Task: estimate the r²SCAN result for monoclinic K3NdO6Sm2 [C2/m] (remark: 4f levels left out).
Answer: calculated Eg 4.2 eV

Q: What does r2SCAN+rVV10 give for Y8Te4Se3S [R-3m]?
A: The calculated Eg is 0.0 eV.